* SiGe (R3), As substituting for Ge (next to 2 Ge and 2 Si), 1 in 16: GGA-PBEsol density of states within about 0.4 eV of the Fermi energy 0.241 states/eV per atom
* Cd3ZnSSe3 (No. 6), neutral V_{Se} center (site 3 of 3), 32-site supercell: DD-r2SCANH calculated largest E_g near the Fermi energy 2.629 eV, calculated gap between the highest occupied and lowest unoccupied levels 2.629 eV